[TASK] titanium substituting for indium near the interface of amorphous HfO₂ on amorphous In₃GaZn₂O₈, 0.9 Å deep in the a-In₃GaZn₂O₈ layer measured from interface 2, bonded to 6 O (remark: one site in one model; one charge is only metastable; the glass itself may hold the carrier): thermodynamic transition level ε(+1/0) relative to the valence band maximum of amorphous In₃GaZn₂O₈ = 2.60 eV
[HISS] defect complex of N_O and H near the interface of amorphous Al₂O₃ on amorphous In₃GaZn₂O₈, 6.9 angstroms inside the In₃GaZn₂O₈ (amorphous) from interface 1 (remark: one site in one model; a metastable level in HSE06; its depth differs with its charge; the same calculation in HSE06 missed its lab check): thermodynamic transition level ε(+2/+1) relative to the valence band maximum of amorphous In₃GaZn₂O₈ = 2.07 eV